When the recoil ejection of OH from the surface of rearranged form of amorphous HfO2 with F, then modified (added HF: 3.3 per nm²) (kick along the outward normal to the group OH as a whole, which has 3 O-Hf bonds to the surface and whose O lies 3.07 Å below the highest atom, 1.19 nm² cell at 0 K, one trajectory after a recoil of 8.114 eV) is calculated with r2SCAN molecular dynamics (remark: a learned potential made the glass), the force on the OH group directed back towards the surface at 77.11 fs is 0.31 eV/Å and the force on the OH group directed back towards the surface at 98.53 fs is 0.09 eV/Å.